Task: estimate the r²SCAN result for monoclinic Sc₄GeAsS₂ (P2/m, no. 10).
Answer: elastic constant C46 14.4 GPa

Task: estimate the r2SCAN+U result for monoclinic CaMo(BO₃)₂ (C2/c, no. 15).
Answer: elastic constant C44 46.6 GPa, elastic constant C55 57.5 GPa, elastic constant C66 74.0 GPa, elastic constant C15 31.5 GPa, elastic constant C25 18.2 GPa and elastic constant C35 30.8 GPa

Q: What does r2SCAN+U give for triclinic NiCrO₃ (P1̄, no. 2)?
A: The elastic constant C24 is 12.7 GPa, the elastic constant C25 is -7.9 GPa, the elastic constant C26 is 1.2 GPa, the elastic constant C34 is 6.7 GPa, the elastic constant C35 is -3.2 GPa and the elastic constant C36 is -4.7 GPa.

Q: What does r²SCAN give for Ca2Pd(PO4)2 (C2/m) (remark: elastically unstable)?
A: The elastic constant C46 is 15.9 GPa.